Computed values

Q: What does PBEsol give for a neutral Sr vacancy (VSr) in BaSrSi (Pnma) (relative to the pure elements, supercell of 24 atoms)?
A: The defect formation energy is 2.30 eV.

Task: estimate the optPBE-vdW result for Ti₄Co₇Ge₆ (Im3̄m).
Answer: density of states within about 0.4 eV of the Fermi level 0.779 states/eV per atom